| Formula | Symmetry | System | Theory | Result |
|---|---|---|---|---|
| Nd2Fe2O3Se2 | No. 139 | at 300 K | r²SCAN | median speed (heat carriers along the worst direction) 1.4 km/s; median lifetime (heat carriers along the worst direction) 8.7 ps |
| Sm2Ta2O7Cl2 | C2/m | at 300 K | r²SCAN | median speed (heat carriers along the best direction) 2.4 km/s; median lifetime (heat carriers along the best direction) 6.0 ps |